Calculated properties

DFT-PBEsol run on PtPd3Au2 in P4/mmm, (110) surface, 11.9 Å film finished: density of states within about 0.2 eV of the Fermi level = 1.280 states/eV per atom
PET-MAD-S 1.6 (machine-learned potential) run on RuPt4Cu2Al in P4/mmm, no. 123, neutral Ru on the Pt site, 32-atom simulation cell, with respect to the elemental phases finished: formation energy = 0.61 eV
hybrid DFT (HSE06) run on Ca3ZrPd4 in P4/mmm, no. 123, Hf-for-Zr substitution, on 1 of 4 sublattice sites finished: density of states within about 0.4 eV of the Fermi level = 0.390 states/eV per atom
HISS+SOC run on BaMgAuGa2 in Imm2, no. 44 finished: density of states within about 0.2 eV of the Fermi level = 0.394 states/eV per atom
PBEsol+D3(BJ) run on BeCd3Se4 in P-43m, no. 215, Ga-for-Cd substitution, on 1 of 12 sublattice sites (remark: doubtful: it includes the strain energy of another functional's geometry) finished: substitution energy = 0.97 eV
r2SCAN+D3(BJ)-ATM run on V3SiC in Cmcm, no. 63, N-for-C substitution, on 1 of 6 sublattice sites finished: substitution energy = -1.34 eV
rev-vdW-DF2 run on PtSbTe in P213, no. 198 (remark: doubtful: it includes the strain energy of another functional's geometry) finished: formation energy = -0.38 eV/atom
DFT (r2SCAN) run on SrPd2GeP in I4mm, neutral Ge vacancy, 25-atom cell finished: density of states within about 0.4 eV of the Fermi level = 0.413 states/eV per atom
hybrid DFT (HSE06) run on Cs2KIrH6 in Fm-3m, no. 225 finished: calculated smallest direct gap = 4.041 eV
hybrid DFT (HSE06) run on (110) MgSc2Zn surface in P4mm, no. 99, 8.9 Å thin film finished: work function = 3.22 eV
AM05 run on InGa4P4As in Cm, no. 8, Sn-for-Ga substitution (site 3 of 4), on 1 of 12 sublattice sites (remark: doubtful: it includes the strain energy of another functional's geometry) finished: substitution energy = 1.70 eV
PET-OMat-S (machine-learned potential) run on BaSi2 (barium disilicide) in P4332, no. 212, Er-for-Ba substitution, on 1 of 8 sublattice sites finished: substitution energy = 0.31 eV